Relaxed structures from a DFT study of these cases:
- C on Si's site with added H near the interface of SiO2 on 4H-SiC(11-20)
- C on Si's site near the interface of SiO2 on 4H-SiC(11-20)

They can include metastable forms and reference structures, such as a clean host or a free molecule. Learned potentials proposed many of the starting structures, and made any amorphous part.

A periodic cell (C81H5O57Si105, net moment 1 μB), relaxed in HSE06:
248
Lattice="10.6618 0 0 0 10.0772 0 0.455 0.5969 26.1351" pbc="T T T"
C 8.126 2.134 0.539
Si 2.821 0.172 0.632
C 2.85 2.096 0.599
C 6.436 9.542 0.616
Si 8.139 0.23 0.724
Si 4.597 5.208 0.738
C 4.572 7.096 0.665
C 10.073 7.242 0.743
Si 6.364 7.642 0.666
Si 1.048 2.657 0.78
Si 6.354 2.747 0.787
C 0.962 4.553 0.79
C 6.362 4.617 0.835
Si 9.948 5.373 0.792
C 1.099 9.534 0.754
Si 1.196 7.691 0.898
Si 9.045 2.749 2.143
Si 0.149 0.192 2.228
Si 5.469 0.172 2.166
Si 3.721 2.689 2.198
C 7.295 7.132 2.219
Si 9.072 7.793 2.233
C 3.695 9.638 2.202
C 9.037 9.679 2.234
C 0.144 2.076 2.27
C 5.483 2.059 2.273
C 3.713 4.573 2.259
C 9.057 4.641 2.271
Si 1.943 5.182 2.297
Si 7.279 5.247 2.318
Si 3.742 7.733 2.255
C 2.009 7.053 2.377
C 8.153 2.108 3.719
C 6.374 9.645 3.728
Si 2.824 0.189 3.755
Si 8.146 0.217 3.757
C 2.821 2.082 3.753
Si 1.039 2.7 3.801
Si 6.374 2.705 3.796
C 1.059 4.582 3.828
C 6.377 4.593 3.821
Si 4.61 5.221 3.798
Si 9.95 5.232 3.799
C 4.638 7.121 3.778
C 9.945 7.134 3.777
Si 1.063 7.739 3.825
Si 6.402 7.76 3.755
C 1.051 9.629 3.766
Si 0.15 0.187 5.305
Si 5.487 0.195 5.296
C 0.143 2.075 5.322
C 5.494 2.106 5.347
Si 3.71 2.706 5.311
Si 9.036 2.71 5.284
C 9.052 4.595 5.304
Si 7.292 5.242 5.322
C 1.953 7.119 5.348
C 7.282 7.128 5.278
Si 3.727 7.744 5.31
Si 9.05 7.758 5.302
C 3.711 9.636 5.297
C 9.031 9.646 5.293
C 3.75 4.596 5.355
Si 1.957 5.223 5.354
Si 2.807 0.181 6.838
Si 8.136 0.181 6.832
C 2.798 2.073 6.837
C 8.135 2.073 6.823
Si 9.927 5.237 6.825
C 4.606 7.122 6.847
C 9.95 7.125 6.826
Si 6.386 7.72 6.813
C 1.029 9.636 6.849
C 6.37 9.611 6.831
Si 1.018 2.7 6.863
Si 6.391 2.741 6.897
C 1.035 4.586 6.867
Si 4.652 5.238 6.908
Si 1.052 7.746 6.862
C 6.515 4.687 6.956
C 7.533 5.406 7.906
C 8.868 4.683 8.298
C 7.32 6.915 8.265
C 5.461 2.059 8.401
C 10.746 2.099 8.396
Si 3.68 2.683 8.38
Si 8.954 2.739 8.369
C 3.693 4.571 8.401
Si 1.91 5.209 8.403
C 1.923 7.106 8.396
Si 3.7 7.722 8.379
Si 9.045 7.715 8.354
C 3.685 9.612 8.375
C 9.005 9.606 8.366
Si 5.466 10.231 8.37
Si 10.773 10.263 8.382
H 6.749 4.825 9.241
C 2.761 2.05 9.897
C 8.088 2.053 9.913
Si 0.981 2.689 9.943
C 0.965 4.576 9.916
Si 9.83 5.225 9.886
C 4.582 7.058 9.895
C 9.908 7.108 9.909
Si 6.382 7.606 9.87
Si 1.02 7.724 9.924
C 6.351 9.539 9.885
C 0.996 9.62 9.919
Si 2.776 10.233 9.909
Si 8.109 10.224 9.901
Si 6.299 2.631 9.986
Si 4.522 5.167 9.975
C 6.225 4.473 10.134
Si 3.631 2.645 11.443
C 8.995 4.558 11.443
C 7.267 7.056 11.438
Si 3.687 7.681 11.421
Si 9.029 7.716 11.45
C 3.652 9.567 11.443
C 8.986 9.603 11.441
Si 5.424 10.183 11.442
C 5.401 1.992 11.501
C 10.744 2.065 11.502
Si 8.973 2.67 11.453
C 3.622 4.53 11.487
Si 1.867 5.189 11.477
Si 7.216 5.162 11.529
C 1.906 7.083 11.452
Si 10.761 10.243 11.464
C 2.697 2.003 12.917
C 4.626 7.001 12.894
Si 6.361 7.701 12.945
C 8.053 2.021 12.987
Si 6.292 2.644 13.046
Si 4.554 5.124 13.018
Si 9.911 5.208 12.962
C 9.93 7.09 12.991
Si 1.049 7.721 13.003
C 0.973 9.596 12.998
C 6.284 9.587 12.979
Si 2.741 10.202 12.98
Si 8.059 10.199 12.973
Si 0.981 2.7 13.058
C 6.334 4.529 13.069
C 1.034 4.598 13.05
Si 3.534 2.564 14.438
Si 8.945 2.705 14.436
Si 3.835 7.654 14.39
C 9 4.586 14.473
Si 7.246 5.269 14.524
C 7.234 7.129 14.497
C 2.05 7.183 14.525
Si 8.993 7.675 14.514
C 3.689 9.494 14.474
C 8.96 9.531 14.453
Si 10.668 10.193 14.498
C 5.322 2.01 14.569
C 10.688 2.014 14.585
C 3.685 4.469 14.598
Si 1.958 5.303 14.594
Si 5.417 10.19 14.566
H 8.466 9.909 15.355
H 2.845 2.053 15.638
O 4.734 7.246 15.727
O 0.928 5.04 15.822
O 9.673 6.901 15.836
O 0.535 9.441 15.847
O 6.174 9.443 15.82
O 3.031 9.457 15.78
O 5.453 2.67 15.856
O 6.397 4.996 15.893
Si 9.985 5.294 15.901
Si 1.759 8.388 15.95
O 8.429 2.317 15.961
O 0.306 2.417 15.969
Si 4.958 4.254 15.994
Si 6.27 7.8 15.966
Si 9.662 2.793 16.93
O 9.571 4.41 17.205
O 1.643 7.607 17.347
O 4.322 4.569 17.431
O 6.918 7.488 17.425
O 9.682 2.07 18.337
Si 1.706 7.807 18.945
Si 7.145 8.123 18.911
Si 4.534 4.286 18.997
O 8.585 8.875 18.974
O 5.836 9.049 19.143
O 3.278 8.066 19.218
O 3.995 2.827 19.335
O 0.6 8.927 19.335
O 6.098 4.346 19.367
O 3.719 10.451 19.637
O 1.382 6.496 19.846
Si 9.311 2.128 19.904
O 3.723 5.347 19.875
Si 4.391 9.032 19.858
Si 9.813 9.22 19.996
O 7.765 2.489 20.131
O 7.185 7.089 20.143
Si 3.305 1.751 20.283
O 1.716 1.991 20.285
O 9.66 0.672 20.454
Si 6.87 3.719 20.644
O 10.172 3.208 20.734
Si 2.454 5.724 20.792
Si 0.99 2.994 21.32
O 7.732 4.886 21.333
O 1.741 4.418 21.397
O 9.727 8.428 21.392
O 4.582 8.655 21.415
Si 7.173 6.371 21.591
O 3.733 1.783 21.836
O 5.815 3.25 21.75
O 3.018 6.619 22.023
O 5.659 6.381 22.171
Si 4.405 7.38 22.39
Si 5.02 2.225 22.685
O 8.112 7.03 22.728
O 1.02 2.333 22.805
Si 8.999 8.374 22.824
O 5.931 0.952 23.011
O 8.011 9.601 23.151
Si 7.221 0.687 23.945
O 4.405 7.905 23.913
O 8.11 2.044 23.957
O 10.146 8.3 23.971
O 4.562 2.929 24.052
O 10.065 3.796 24.081
Si 0.881 3.157 24.184
O 2.25 4.037 24.364
O 7.616 4.574 24.463
Si 8.67 3.322 24.774
Si 3.665 3.684 25.142
Si 3.978 8.365 25.388
Si 10.324 8.996 25.412
O 6.506 10.496 25.401
Si 7.793 5.808 25.527
O 7.466 7.426 25.477
O 0.986 9.973 25.547
O 3.894 10.001 25.497
O 9.169 10.126 25.541
O 4.343 5.108 25.559
O 0.789 2.472 25.651
O 9.401 5.669 25.697
O 2.492 7.761 25.717
H 6.036 2.906 25.759
H 1.945 5.546 26.056

A periodic cell (C81H5O57Si105, charge -1), relaxed in HSE06:
248
Lattice="10.6618 0 0 0 10.0772 0 0.455 0.5969 26.1351" pbc="T T T"
Si 2.801 0.149 0.647
C 2.828 2.075 0.608
C 8.105 2.114 0.556
C 6.416 9.519 0.635
Si 8.117 0.208 0.746
C 4.551 7.074 0.681
Si 6.344 7.618 0.698
Si 1.025 2.635 0.798
Si 6.332 2.725 0.812
C 0.937 4.53 0.815
Si 4.575 5.186 0.768
Si 9.923 5.349 0.832
C 10.05 7.219 0.763
C 1.078 9.512 0.769
C 6.34 4.594 0.878
Si 1.175 7.668 0.917
Si 5.449 0.147 2.187
Si 0.127 0.168 2.247
Si 3.699 2.664 2.216
Si 9.02 2.726 2.171
C 7.273 7.104 2.249
C 3.674 9.614 2.212
C 9.016 9.655 2.249
C 5.462 2.035 2.287
C 0.12 2.052 2.282
C 3.688 4.549 2.278
C 9.03 4.617 2.307
Si 1.916 5.159 2.327
Si 3.72 7.711 2.276
Si 9.048 7.768 2.262
Si 7.252 5.221 2.377
C 1.985 7.029 2.393
C 8.129 2.085 3.734
C 6.355 9.612 3.739
Si 2.8 0.166 3.769
Si 8.124 0.193 3.779
C 2.794 2.058 3.759
Si 1.015 2.677 3.82
Si 6.346 2.68 3.827
Si 4.581 5.197 3.828
Si 9.915 5.21 3.845
C 4.614 7.096 3.793
C 9.92 7.11 3.8
Si 1.037 7.715 3.847
Si 6.381 7.728 3.794
C 1.028 9.605 3.777
C 1.025 4.558 3.85
C 6.349 4.573 3.887
Si 0.129 0.166 5.321
Si 5.457 0.184 5.295
C 0.123 2.055 5.334
C 5.461 2.059 5.339
Si 3.694 2.682 5.319
Si 9.012 2.686 5.31
C 9.015 4.575 5.349
C 7.257 7.105 5.329
Si 3.701 7.718 5.329
Si 9.023 7.731 5.332
C 3.686 9.608 5.301
C 9.014 9.616 5.304
C 3.708 4.573 5.365
Si 1.912 5.198 5.383
Si 7.248 5.204 5.436
C 1.924 7.093 5.363
Si 2.791 0.167 6.842
Si 8.126 0.171 6.84
C 8.13 2.036 6.819
C 2.779 2.061 6.837
Si 6.353 7.769 6.84
C 6.341 9.638 6.822
Si 0.997 2.684 6.882
Si 6.378 2.688 6.919
C 0.979 4.574 6.899
Si 4.64 5.2 6.908
Si 9.839 5.203 6.907
C 4.594 7.101 6.851
C 9.908 7.106 6.861
Si 1.021 7.722 6.878
C 1.016 9.611 6.854
C 6.438 4.55 7.022
C 5.427 2.033 8.392
C 10.766 2.065 8.405
Si 3.675 2.678 8.373
Si 8.938 2.691 8.385
C 7.241 4.38 8.395
C 8.842 4.549 8.391
C 3.681 4.57 8.389
Si 1.905 5.203 8.404
H 7.249 6.2 8.379
C 1.919 7.097 8.398
C 7.253 7.289 8.374
Si 3.693 7.721 8.374
Si 9.033 7.771 8.385
C 3.675 9.605 8.374
C 9.025 9.641 8.378
Si 5.448 10.244 8.374
Si 10.788 10.266 8.389
C 6.443 4.542 9.772
C 8.124 2.032 9.94
C 2.772 2.057 9.896
Si 0.993 2.687 9.932
Si 6.37 2.683 9.876
C 0.988 4.576 9.916
Si 4.647 5.196 9.869
Si 9.846 5.203 9.877
C 4.601 7.096 9.885
C 9.916 7.104 9.908
Si 1.025 7.725 9.921
Si 6.361 7.767 9.91
C 1.009 9.617 9.925
C 6.336 9.639 9.921
Si 2.784 10.242 9.908
Si 8.122 10.244 9.916
Si 3.677 2.678 11.408
Si 8.997 2.683 11.446
C 3.718 4.562 11.413
C 9.031 4.574 11.436
Si 1.93 5.205 11.435
Si 7.262 5.202 11.36
C 1.932 7.099 11.444
C 7.284 7.105 11.416
Si 3.707 7.707 11.405
Si 9.05 7.732 11.439
C 3.676 9.598 11.442
C 9.008 9.612 11.447
Si 5.437 10.266 11.442
C 5.442 2.064 11.461
C 10.768 2.078 11.504
Si 10.778 10.257 11.46
C 2.733 2.034 12.89
C 6.38 4.572 12.942
Si 9.955 5.228 12.931
C 4.652 7.034 12.878
Si 6.387 7.736 12.922
C 8.08 2.044 12.983
Si 1.018 2.721 13.039
Si 6.325 2.687 12.997
C 1.09 4.62 13.018
Si 4.602 5.157 12.959
C 9.96 7.109 12.982
Si 1.077 7.741 12.988
C 1.001 9.617 12.994
C 6.305 9.625 12.968
Si 2.767 10.231 12.968
Si 8.082 10.225 12.966
Si 3.571 2.593 14.404
Si 8.975 2.73 14.418
C 9.039 4.61 14.442
Si 7.288 5.3 14.427
Si 3.864 7.682 14.371
C 8.989 9.556 14.448
C 5.358 2.045 14.539
C 2.081 7.208 14.513
C 7.265 7.16 14.472
Si 9.024 7.7 14.495
C 3.717 9.524 14.467
Si 5.448 10.223 14.548
Si 10.697 10.217 14.487
C 10.721 2.04 14.574
C 3.728 4.497 14.555
Si 1.997 5.326 14.56
H 8.497 9.929 15.353
H 2.88 2.091 15.608
O 4.763 7.269 15.712
O 5.466 2.686 15.845
O 6.433 4.996 15.789
O 0.961 5.061 15.788
O 9.7 6.925 15.824
O 0.563 9.467 15.841
O 3.06 9.48 15.776
O 6.202 9.468 15.808
O 8.46 2.35 15.949
Si 4.993 4.276 15.946
Si 10.017 5.319 15.87
Si 6.298 7.824 15.939
Si 1.788 8.412 15.932
O 0.338 2.436 15.964
Si 9.693 2.824 16.912
O 9.611 4.441 17.185
O 1.668 7.635 17.337
O 4.389 4.604 17.4
O 6.932 7.502 17.409
O 9.697 2.106 18.326
Si 1.711 7.818 18.933
Si 7.151 8.12 18.899
Si 4.55 4.301 18.965
O 8.586 8.88 18.982
O 3.274 8.09 19.239
O 5.843 9.042 19.15
O 3.968 2.857 19.302
O 0.599 8.926 19.338
O 6.105 4.333 19.374
O 3.761 10.477 19.633
O 3.742 5.37 19.842
O 1.39 6.495 19.821
Si 9.327 2.146 19.89
Si 4.401 9.045 19.868
Si 9.815 9.229 19.999
O 7.78 2.493 20.135
O 7.192 7.076 20.125
Si 3.314 1.771 20.267
O 1.719 1.981 20.285
O 9.675 0.688 20.436
O 10.186 3.223 20.727
Si 6.878 3.715 20.653
Si 2.471 5.729 20.763
Si 1.003 2.999 21.316
O 7.733 4.888 21.337
O 1.772 4.415 21.368
O 9.727 8.454 21.404
O 4.583 8.671 21.428
Si 7.173 6.375 21.581
O 3.739 1.811 21.82
O 5.833 3.244 21.766
O 3.022 6.624 21.999
O 5.657 6.391 22.158
Si 4.402 7.386 22.392
Si 5.016 2.229 22.696
O 8.108 7.037 22.715
O 1.019 2.35 22.804
Si 8.989 8.382 22.832
O 5.91 0.947 23.03
O 7.992 9.601 23.157
O 4.384 7.888 23.922
Si 7.201 0.678 23.967
O 8.086 2.037 23.976
O 10.126 8.291 23.985
O 4.54 2.934 24.053
O 10.042 3.779 24.09
Si 0.864 3.156 24.196
O 2.232 4.036 24.377
O 7.596 4.564 24.494
Si 8.651 3.309 24.803
Si 3.645 3.672 25.161
Si 3.958 8.342 25.406
Si 10.298 8.976 25.436
O 6.486 10.471 25.417
O 7.45 7.402 25.505
O 3.87 9.979 25.506
O 4.328 5.092 25.577
Si 7.773 5.785 25.574
O 0.961 9.952 25.562
O 9.144 10.108 25.555
O 0.774 2.458 25.655
O 9.381 5.636 25.732
O 2.47 7.741 25.729
H 6.019 2.899 25.773
H 1.915 5.531 26.081

A periodic cell (C81H5O57Si105, net moment 1 μB), relaxed in HSE06:
248
Lattice="10.6618 0 0 0 10.0772 0 0.455 0.5969 26.1351" pbc="T T T"
Si 2.798 0.151 0.64
C 2.826 2.076 0.606
C 8.102 2.114 0.556
C 6.413 9.52 0.632
Si 8.114 0.209 0.74
C 4.548 7.075 0.679
Si 6.341 7.619 0.692
Si 1.023 2.635 0.789
Si 6.33 2.727 0.804
C 0.935 4.531 0.813
Si 4.573 5.188 0.761
Si 9.922 5.352 0.824
C 10.048 7.221 0.763
C 1.076 9.513 0.766
C 6.338 4.596 0.877
Si 1.173 7.669 0.911
Si 5.446 0.147 2.178
Si 0.124 0.17 2.24
Si 3.696 2.666 2.207
Si 9.019 2.727 2.161
C 7.27 7.107 2.249
C 3.671 9.616 2.211
C 9.013 9.657 2.249
C 5.459 2.036 2.284
C 0.117 2.054 2.279
C 3.686 4.55 2.277
C 9.029 4.618 2.304
Si 1.914 5.161 2.319
Si 3.717 7.712 2.268
Si 9.046 7.771 2.256
Si 7.252 5.225 2.368
C 1.983 7.031 2.393
C 8.127 2.086 3.735
C 6.352 9.614 3.738
Si 2.796 0.166 3.761
Si 8.122 0.193 3.772
C 2.79 2.06 3.757
Si 1.011 2.678 3.81
Si 6.347 2.685 3.808
C 1.024 4.56 3.849
Si 4.578 5.2 3.82
Si 9.916 5.213 3.834
C 4.611 7.098 3.791
C 9.916 7.112 3.801
Si 1.035 7.718 3.84
Si 6.378 7.728 3.787
C 1.025 9.607 3.775
C 6.348 4.575 3.888
Si 0.128 0.166 5.315
Si 5.452 0.18 5.284
C 0.12 2.056 5.334
C 5.452 2.066 5.325
Si 3.68 2.687 5.308
Si 9.011 2.688 5.301
C 9.016 4.576 5.343
C 7.252 7.104 5.333
Si 3.699 7.719 5.322
Si 9.021 7.732 5.329
C 3.684 9.61 5.3
C 9.011 9.619 5.305
C 3.707 4.576 5.366
Si 1.908 5.204 5.376
Si 7.256 5.205 5.424
C 1.922 7.097 5.362
Si 2.79 0.166 6.837
Si 8.125 0.172 6.837
C 8.122 2.048 6.831
C 2.781 2.062 6.836
C 4.597 7.1 6.85
Si 6.349 7.784 6.832
C 6.337 9.651 6.817
Si 1.003 2.689 6.869
Si 6.35 2.653 6.872
C 0.974 4.576 6.898
Si 4.627 5.202 6.91
Si 9.836 5.206 6.892
C 9.904 7.106 6.865
Si 1.022 7.723 6.876
C 1.015 9.614 6.852
C 6.451 4.543 7.046
C 5.439 2.045 8.391
C 10.78 2.072 8.404
Si 3.67 2.681 8.372
Si 8.989 2.656 8.383
C 8.81 4.543 8.39
C 3.674 4.571 8.388
C 7.239 4.603 8.396
Si 1.898 5.208 8.403
H 7.248 6.247 8.378
C 1.919 7.101 8.398
C 7.252 7.339 8.373
Si 3.694 7.723 8.373
Si 9.038 7.786 8.384
C 3.676 9.609 8.373
C 9.027 9.655 8.377
Si 5.446 10.245 8.373
Si 10.794 10.263 8.388
C 6.455 4.539 9.748
C 8.116 2.045 9.926
C 2.774 2.058 9.895
Si 0.999 2.692 9.942
Si 6.344 2.652 9.918
C 0.983 4.579 9.915
Si 4.632 5.2 9.866
Si 9.844 5.206 9.889
C 4.604 7.097 9.885
C 9.912 7.104 9.902
Si 1.025 7.726 9.922
Si 6.356 7.782 9.917
C 1.007 9.62 9.924
C 6.332 9.652 9.924
Si 2.783 10.242 9.91
Si 8.121 10.246 9.916
Si 3.665 2.684 11.414
C 3.717 4.566 11.41
C 9.032 4.575 11.439
Si 1.927 5.212 11.438
Si 7.27 5.205 11.37
C 1.93 7.103 11.442
C 7.279 7.105 11.412
Si 3.705 7.709 11.41
Si 9.048 7.734 11.441
C 3.675 9.601 11.442
C 9.005 9.617 11.444
Si 5.432 10.265 11.45
C 5.435 2.073 11.47
C 10.766 2.079 11.501
Si 8.997 2.686 11.451
Si 10.778 10.257 11.463
C 2.731 2.036 12.891
C 6.379 4.576 12.937
Si 9.956 5.232 12.939
C 4.649 7.036 12.879
Si 6.383 7.737 12.927
C 8.079 2.047 12.979
Si 1.015 2.724 13.045
Si 6.328 2.693 13.012
C 1.09 4.622 13.017
Si 4.599 5.161 12.965
C 9.957 7.113 12.979
Si 1.075 7.744 12.993
C 0.998 9.62 12.993
C 6.302 9.629 12.969
Si 2.763 10.232 12.973
Si 8.08 10.227 12.971
Si 3.568 2.596 14.409
Si 8.975 2.733 14.42
C 9.038 4.612 14.441
Si 7.289 5.305 14.43
Si 3.861 7.685 14.376
C 8.987 9.559 14.448
C 5.356 2.047 14.543
C 2.079 7.21 14.513
C 7.263 7.163 14.471
Si 9.022 7.703 14.499
C 3.714 9.527 14.47
Si 10.695 10.22 14.491
C 10.72 2.042 14.575
C 3.728 4.499 14.554
Si 1.996 5.329 14.566
Si 5.445 10.224 14.556
H 8.495 9.93 15.354
H 2.873 2.089 15.608
O 4.763 7.268 15.709
O 5.456 2.684 15.848
O 6.431 4.99 15.782
O 0.958 5.059 15.786
O 9.7 6.925 15.82
O 0.562 9.467 15.839
O 3.059 9.479 15.777
O 6.202 9.467 15.807
O 8.455 2.35 15.944
Si 10.015 5.319 15.877
Si 6.297 7.823 15.947
Si 1.785 8.411 15.941
O 0.332 2.438 15.962
Si 4.989 4.278 15.955
Si 9.686 2.82 16.917
O 9.604 4.439 17.183
O 1.663 7.627 17.337
O 4.385 4.609 17.401
O 6.937 7.495 17.407
O 9.689 2.098 18.325
Si 1.707 7.815 18.938
Si 7.152 8.114 18.903
Si 4.544 4.303 18.971
O 8.585 8.876 18.978
O 5.839 9.031 19.141
O 3.269 8.095 19.231
O 3.948 2.863 19.298
O 0.593 8.923 19.333
O 6.101 4.324 19.37
O 3.772 10.481 19.627
O 3.744 5.379 19.843
O 1.388 6.492 19.823
Si 9.322 2.14 19.893
Si 4.4 9.044 19.864
Si 9.811 9.225 19.998
O 7.775 2.486 20.134
O 7.192 7.069 20.126
Si 3.308 1.768 20.264
O 1.711 1.967 20.284
O 9.671 0.682 20.437
O 10.183 3.219 20.724
Si 6.874 3.709 20.651
Si 2.468 5.726 20.766
Si 1 2.992 21.311
O 7.73 4.881 21.337
O 1.775 4.405 21.363
O 9.723 8.448 21.402
O 4.58 8.667 21.423
Si 7.17 6.368 21.582
O 3.73 1.811 21.818
O 5.829 3.239 21.764
O 3.018 6.62 22.004
O 5.655 6.387 22.159
Si 4.399 7.382 22.387
Si 5.01 2.225 22.691
O 8.105 7.029 22.719
O 1.014 2.346 22.802
Si 8.985 8.375 22.829
O 5.902 0.942 23.029
O 7.99 9.595 23.162
O 4.385 7.886 23.919
Si 7.194 0.673 23.96
O 8.08 2.032 23.978
O 10.123 8.286 23.985
O 4.538 2.928 24.054
O 10.038 3.779 24.091
Si 0.86 3.153 24.19
O 2.226 4.036 24.38
O 7.59 4.56 24.495
Si 8.647 3.307 24.795
Si 3.642 3.672 25.152
Si 3.956 8.342 25.397
Si 10.298 8.975 25.429
O 6.482 10.471 25.416
O 7.448 7.402 25.506
O 3.869 9.979 25.506
O 4.325 5.091 25.578
Si 7.77 5.786 25.566
O 0.962 9.949 25.561
O 9.146 10.108 25.557
O 0.769 2.456 25.654
O 9.378 5.638 25.729
O 2.47 7.739 25.73
H 6.012 2.897 25.77
H 1.914 5.531 26.078

A periodic cell (C81H5O57Si105, charge +1), relaxed in HSE06:
248
Lattice="10.6618 0 0 0 10.0772 0 0.455 0.5969 26.1351" pbc="T T T"
C 8.125 2.134 0.54
Si 2.82 0.174 0.626
C 2.85 2.097 0.599
C 6.435 9.543 0.615
Si 8.138 0.231 0.719
Si 4.596 5.21 0.736
C 4.57 7.097 0.665
C 10.073 7.243 0.744
Si 6.361 7.644 0.661
Si 1.049 2.657 0.773
Si 6.354 2.747 0.785
C 0.962 4.554 0.792
C 6.361 4.617 0.843
Si 9.949 5.376 0.788
C 1.098 9.535 0.752
Si 1.196 7.693 0.893
Si 9.045 2.748 2.135
Si 0.149 0.194 2.222
Si 5.468 0.173 2.16
Si 3.72 2.689 2.193
C 7.294 7.133 2.221
Si 3.74 7.736 2.248
Si 9.071 7.795 2.227
C 3.695 9.639 2.202
C 9.037 9.68 2.234
C 0.144 2.078 2.269
C 5.483 2.061 2.276
C 3.713 4.574 2.261
C 9.056 4.641 2.273
Si 1.943 5.185 2.293
Si 7.28 5.25 2.317
C 2.008 7.054 2.377
Si 2.824 0.192 3.749
C 8.153 2.11 3.719
Si 6.398 7.764 3.745
C 6.374 9.648 3.729
Si 8.146 0.218 3.751
C 2.822 2.084 3.755
Si 1.04 2.7 3.795
Si 6.373 2.699 3.794
C 1.06 4.582 3.83
C 6.37 4.591 3.838
Si 4.602 5.226 3.796
Si 9.955 5.234 3.789
C 4.636 7.124 3.778
C 9.944 7.134 3.778
Si 1.063 7.743 3.819
C 1.051 9.632 3.765
Si 0.152 0.188 5.299
Si 5.486 0.191 5.292
C 0.144 2.077 5.321
Si 3.706 2.705 5.31
Si 9.038 2.703 5.275
C 9.053 4.596 5.306
Si 7.309 5.257 5.296
C 1.951 7.121 5.348
C 7.283 7.132 5.278
Si 3.721 7.751 5.301
Si 9.053 7.767 5.294
C 3.71 9.64 5.297
C 9.032 9.648 5.291
C 5.495 2.107 5.352
C 3.748 4.598 5.361
Si 1.952 5.227 5.351
Si 2.806 0.184 6.835
Si 8.139 0.172 6.827
C 2.795 2.077 6.838
C 8.138 2.065 6.817
Si 9.937 5.253 6.8
C 4.598 7.129 6.844
C 9.951 7.128 6.825
Si 6.369 7.717 6.802
C 1.028 9.64 6.849
C 6.372 9.603 6.834
Si 1.014 2.695 6.862
Si 6.4 2.721 6.895
C 1.023 4.586 6.878
Si 4.638 5.255 6.905
Si 1.058 7.752 6.86
C 6.533 4.698 7.002
C 7.513 5.387 7.935
C 7.331 6.875 8.248
C 8.817 4.694 8.302
C 5.463 2.064 8.399
C 10.741 2.101 8.396
Si 3.677 2.683 8.379
Si 8.949 2.719 8.36
C 3.699 4.573 8.398
Si 1.911 5.215 8.406
C 1.924 7.11 8.396
Si 3.698 7.731 8.379
Si 9.062 7.712 8.364
C 3.686 9.617 8.374
C 9.001 9.598 8.364
Si 5.465 10.23 8.367
Si 10.775 10.26 8.382
H 6.738 4.8 9.259
C 2.761 2.055 9.895
C 8.09 2.056 9.909
Si 0.98 2.689 9.945
C 0.964 4.579 9.912
Si 9.839 5.242 9.896
C 4.59 7.06 9.888
C 9.915 7.115 9.913
Si 6.375 7.62 9.886
Si 1.029 7.732 9.928
C 6.355 9.54 9.879
C 0.997 9.624 9.918
Si 2.777 10.237 9.911
Si 8.114 10.223 9.903
Si 6.297 2.622 9.991
Si 4.516 5.169 9.979
C 6.22 4.468 10.147
Si 3.63 2.646 11.446
C 8.997 4.559 11.432
C 1.912 7.085 11.45
C 7.272 7.058 11.428
Si 3.691 7.685 11.427
C 3.654 9.57 11.441
C 8.988 9.608 11.441
Si 5.423 10.183 11.449
C 5.402 1.992 11.5
C 10.747 2.067 11.501
Si 8.977 2.67 11.455
C 3.623 4.532 11.486
Si 1.868 5.192 11.481
Si 7.22 5.164 11.538
Si 9.035 7.723 11.457
Si 10.765 10.246 11.468
C 2.7 2.006 12.916
C 4.629 7.004 12.892
Si 6.362 7.705 12.949
C 8.055 2.024 12.983
Si 6.295 2.645 13.05
C 1.038 4.601 13.048
Si 4.555 5.126 13.024
Si 9.916 5.211 12.964
C 9.933 7.093 12.988
Si 1.054 7.724 13.008
C 0.975 9.599 12.996
C 6.287 9.589 12.978
Si 2.742 10.205 12.985
Si 8.061 10.203 12.977
Si 0.984 2.702 13.063
C 6.336 4.531 13.067
Si 3.537 2.567 14.443
Si 8.948 2.707 14.437
Si 3.837 7.657 14.393
C 9.002 4.588 14.467
Si 7.25 5.271 14.527
C 7.238 7.13 14.493
C 2.054 7.185 14.524
Si 8.996 7.677 14.517
C 3.691 9.497 14.474
C 8.963 9.533 14.452
Si 10.671 10.196 14.502
C 5.325 2.012 14.57
C 10.691 2.017 14.585
C 3.688 4.471 14.599
Si 1.962 5.306 14.599
Si 5.419 10.193 14.572
H 8.469 9.911 15.356
H 2.843 2.052 15.638
O 4.739 7.245 15.723
O 0.93 5.039 15.819
O 9.677 6.901 15.833
O 0.538 9.441 15.845
O 6.179 9.443 15.816
O 3.035 9.458 15.778
O 5.453 2.671 15.855
O 6.4 4.995 15.89
Si 9.988 5.294 15.904
O 8.429 2.317 15.956
O 0.305 2.419 15.966
Si 4.96 4.255 16.003
Si 6.273 7.8 15.972
Si 1.763 8.389 15.958
Si 9.66 2.791 16.933
O 9.566 4.409 17.2
O 1.645 7.604 17.348
O 4.322 4.572 17.433
O 6.925 7.484 17.422
O 9.682 2.066 18.336
Si 7.147 8.119 18.915
Si 4.532 4.283 19.003
Si 1.707 7.804 18.95
O 8.588 8.869 18.972
O 5.835 9.044 19.136
O 3.28 8.061 19.217
O 3.996 2.822 19.328
O 0.601 8.925 19.333
O 6.097 4.346 19.367
O 3.72 10.447 19.636
O 1.379 6.493 19.846
Si 9.308 2.124 19.905
O 3.718 5.34 19.881
Si 4.393 9.028 19.857
Si 9.814 9.216 19.995
O 7.762 2.486 20.125
O 7.184 7.085 20.145
Si 3.304 1.747 20.279
O 1.715 1.992 20.282
O 9.657 0.667 20.453
Si 6.87 3.716 20.642
O 10.168 3.204 20.734
Si 2.449 5.721 20.796
Si 0.988 2.993 21.318
O 7.732 4.88 21.335
O 1.735 4.418 21.404
O 9.727 8.424 21.391
O 4.587 8.651 21.413
Si 7.173 6.366 21.591
O 5.816 3.246 21.75
O 3.729 1.783 21.834
O 3.017 6.618 22.025
O 5.659 6.375 22.174
Si 4.406 7.375 22.385
Si 5.017 2.221 22.68
O 8.111 7.024 22.732
O 1.017 2.33 22.805
Si 8.998 8.368 22.82
O 5.925 0.947 23.011
O 8.011 9.596 23.157
Si 7.216 0.682 23.939
O 4.407 7.901 23.912
O 8.106 2.04 23.96
O 10.144 8.294 23.972
O 4.563 2.924 24.052
O 10.063 3.797 24.084
Si 0.879 3.155 24.18
O 2.247 4.037 24.369
O 7.609 4.571 24.471
Si 8.667 3.32 24.767
Si 3.666 3.683 25.134
Si 3.977 8.364 25.38
Si 10.325 8.996 25.405
O 6.504 10.495 25.402
Si 7.792 5.808 25.526
O 7.464 7.425 25.48
O 0.989 9.969 25.546
O 3.893 10 25.498
O 9.173 10.126 25.545
O 4.344 5.106 25.562
O 0.787 2.471 25.651
O 9.399 5.669 25.699
O 2.493 7.758 25.719
H 6.03 2.904 25.762
H 1.943 5.547 26.056
